1. ErTi2Pt9 (space group P4/mmm, No. 123): DFT (r2SCAN) theoretical density 17.86 g/cm3, ΔE vs. competing phases -6 meV/atom, DOS(EF) 0.32 per eV per atom
2. PbPt2O6 (space group Pbcn, No. 60): DFT (r2SCAN) theoretical density 10.92 g/cm3, ΔE vs. competing phases 108 meV/atom, energy of cohesion 4.15 eV/atom
3. Mg2GeS4 (space group Cmcm, No. 63): DFT (r2SCAN) theoretical density 2.45 g/cm3, ΔE vs. competing phases 99 meV/atom, energy of cohesion 3.80 eV/atom
4. GeBrCl (space group P3m1, No. 156): DFT (r2SCAN) theoretical density 3.60 g/cm3, ΔE vs. competing phases 61 meV/atom
5. SrMg2Mo3O12 (space group R-3c): DFT (r2SCAN) theoretical density 3.39 g/cm3, ΔE vs. competing phases 32 meV/atom, energy of cohesion 5.68 eV/atom
6. Rb2Zn2As2Br (space group I4/mmm, No. 139): DFT (r2SCAN) theoretical density 4.66 g/cm3, ΔE vs. competing phases 22 meV/atom, energy of cohesion 2.51 eV/atom, DOS(EF) 0.17 per eV per atom
7. SrThOs4Si4 (space group P4/mmm, No. 123): DFT (r2SCAN) theoretical density 10.96 g/cm3, ΔE vs. competing phases 27 meV/atom, energy of cohesion 6.53 eV/atom, DOS(EF) 0.38 per eV per atom
8. Nd7Mo7O30 (space group R-3, No. 148): r2SCAN+U theoretical density 6.41 g/cm3, ΔE vs. competing phases 13 meV/atom
9. Ca7O6S (space group R-3, No. 148): DFT (r2SCAN) theoretical density 3.21 g/cm3, ΔE vs. competing phases 95 meV/atom, energy of cohesion 5.49 eV/atom
10. HfOBr2 (space group Immm, No. 71): vdW-DF-cx theoretical density 5.97 g/cm3, ΔE vs. competing phases 175 meV/atom
11. IrCuSb (space group P63/mmc): r2SCAN+rVV10 theoretical density 13.34 g/cm3, ΔE vs. competing phases 513 meV/atom, energy of cohesion 4.50 eV/atom, DOS(EF) 0.55 per eV per atom
12. Ta4Co4AlGe3 (space group P-43m, No. 215): DFT (r2SCAN) theoretical density 10.91 g/cm3, ΔE vs. competing phases 99 meV/atom, energy of cohesion 5.87 eV/atom, DOS(EF) 0.84 per eV per atom